Calculated properties

ordered Hf₀.₅Zr₀.₅N [P4/mmm, tetragonal] was studied in LAK, where its average DOS within approximately ±0.2 eV of the Fermi level equals 0.310 states/eV per atom and its Fermi velocity averaged over the Fermi surface equals 10.11 10⁵ m/s.
Within LDA, PdTe2 [P-3m1] (+2% biaxial strain in the (0001) plane, other dimensions held) is found to have an average DOS within approximately ±0.2 eV of the Fermi level of 0.498 states/eV per atom.
Within LDA, AgGaSSe [Amm2] is found to have an average DOS within approximately ±0.2 eV of the Fermi level of 0.201 states/eV per atom and a Fermi velocity averaged over the Fermi surface of 9.101 10⁵ m/s.
Sn₂GeC [P4̄m2, tetragonal] ((001) in-plane biaxial strain of +2%) was studied in PBE (remark: doubtful), where its average DOS within approximately ±0.2 eV of the Fermi level equals 0.158 states/eV per atom.
An atomically thin sheet of MoTaSe₄ (lattice parameters set to HfTaSe₄ values) was studied in PBE, where its average DOS within approximately ±0.2 eV of the Fermi level equals 0.636 states/eV per atom.
Within PBEsol, SiC [P6̄m2, hexagonal] is found to have an average DOS within approximately ±0.2 eV of the Fermi level of 0.291 states/eV per atom, a Fermi velocity averaged over the Fermi surface of 10.81 10⁵ m/s and an energy relative to the R3m phase of 1239 meV/atom.
Within PBE+rVV10L, Ta2TiC3 [Immm] is found to have an average DOS within approximately ±0.2 eV of the Fermi level of 0.310 states/eV per atom.
Within optB86b-vdW, La₃Si₂ [P4/mbm, tetragonal] (under 3 GPa) is found to have an average DOS within approximately ±0.2 eV of the Fermi level of 1.084 states/eV per atom.